Calculated properties

NiHoSi2 (Cmcm); r2SCAN meta-GGA; states at the Fermi level 0.33 per eV per atom